Ga5N3Se2S (Pmm2) by DFT-r2SCAN -> D_calc 5.538 g/cc, mean NN distance 2.077 Å, lattice constant a 3.442 Å, lattice constant b 10.43 Å, lattice constant c 4.849 Å, average distance d_avg from Se to the 2 nearest atoms 2.369 Å
Co6AgCu (#12), point defect Ag_Co^{×} (next to 3 Ag, 8 Co and 1 Cu), 32-atom simulation cell by BEEF-vdW -> density of states N(E) averaged over approximately EF ± 0.4 eV 1.103 states/eV per atom, spin polarization around the Fermi energy -73.21 %, total spin magnetic moment of the cell 38.05 μ_B, maximum site-projected spin moment 1.687 μ_B
La2YNi (P4mm) by DFT-r2SCAN -> average volume per atom 28.7 A^3/atom
Mg3Y3Rh2Zn (#157) by GAM -> density of states N(E) averaged over approximately EF ± 0.4 eV 0.661 states/eV per atom
GeSi3 (#156), point defect Va_Si^{×} (site 4 of 6), Ge-rich case, periodic cell with 32 atoms by DFT-r2SCAN (remark: doubtful: this method may have relaxed the cell to another structure than the given one) -> E_form 3.13 eV
CdO (Pmmn), neutral Cd vacancy (site 1 of 2), 24-atom cell by DFT-PBEsol -> total spin magnetic moment of the cell 2 μ_B, maximum site-projected spin moment 0.388 μ_B
MgSc14Hf (#123), point defect Va_Sc^{×} (site 4 of 5), 32-atom simulation cell by DFT-r2SCAN -> density of states N(E) averaged over approximately EF ± 0.4 eV 1.640 states/eV per atom
Nb4NiAs (#124), point defect Va_As^{×}, 24 atoms per supercell, pure elements as reference by DFT-r2SCAN -> E_form 2.00 eV
V4NiGa (#65), (100) surface, film thickness 7.8 Å by r²SCAN+rVV10 -> workfunction 4.62 eV
Cs2PbCl6 (caesium hexachloroplumbate(IV)) (#147), point defect O_i^{×}, 27-atom simulation cell by revM11 (remark: doubtful) -> calculated largest energy gap near the Fermi level 7.350 eV
Fe5Ni7 (C2/m), (100) surface, 10.5 Å film by DFT-PBEsol -> mean NN distance 2.428 Å, film thickness (nucleus to nucleus) 8.736 Å, shortest interatomic distance d_min 2.415 Å
V3Ir5 (#38) by DFT-r2SCAN -> lattice constant a 4.331 Å, lattice constant b 5.433 Å, lattice constant c 9.329 Å
Rb2IrO2F4 (#12), (110) surface, film thickness 5.2 Å by SevenNet-0 (machine-learned potential) -> surface energy 0.26 J/m^2
Sn2TiO4 (#135), point defect Sc_Sn, 1/8 substitution by HLE16 -> total spin magnetic moment of the cell 0.999 μ_B, maximum site-projected spin moment 0.400 μ_B
LaTaN2O (#57), (010) surface, film thickness 11.2 Å by DFT-PBEsol -> EA 3.65 eV
Ga6Al2N5As3 (#1), point defect As_i^{×}, 32 atoms per supercell, pure elements as reference by DFT-HSE06 (remark: doubtful: it includes the strain energy of another functional's geometry) -> E_form 3.21 eV
NiAu4 (I4/m), (110) surface, 4.5 Å film by DFT-r2SCAN -> surface energy 1.17 J/m^2
ScHf4Zn5 (#123), (101) surface, film thickness 9.6 Å by DFT-HSE06 (remark: doubtful: it includes the strain energy of another functional's geometry) -> surface energy 1.95 J/m^2
Sc4Pt2NiZn (#166), point defect Zr_Sc (14-fold site), 1/16 substitution by DFT-r2SCAN -> lattice constant a 4.620 Å, lattice constant c 22.63 Å, doped-site bond distance d_avg, averaged over the 14 nearest neighbours 2.990 Å, relative change in volume per atom 0.466 %
Cu2InSe2S (Cc), (010) surface, 17.6 Å film by DFT-PBEsol -> density of states N(E) averaged over approximately EF ± 0.2 eV 0.552 states/eV per atom
SnGe (#187), point defect Va_Sn^{×} (site 2 of 3), Ge-rich case, periodic cell with 36 atoms by DFT-PBEsol (remark: doubtful: a label or description may not fit the structure that was computed) -> E_form 1.91 eV
ZrTi4Co (P4/mmm) by DFT-HSE06 (remark: doubtful: it includes the strain energy of another functional's geometry) -> enthalpy of formation -0.11 eV per atom
RbH3O2 (Cc), P substituting for O (3-fold site), 1 in 12 by HSEsol -> calculated largest energy gap near the Fermi level 2.316 eV, calculated energy gap between occupied and unoccupied states 1.535 eV, total spin magnetic moment of the cell 1 μ_B, maximum site-projected spin moment 0.360 μ_B
SrCu2B2O6 (#140), point defect Sc_Sr, 1/4 substitution by DFT-r2SCAN (remark: not the ground state; doubtful: the result may have an error that comes from the set-up or the analysis) -> doped-site bond distance d_avg, averaged over the 8 nearest neighbours 2.415 Å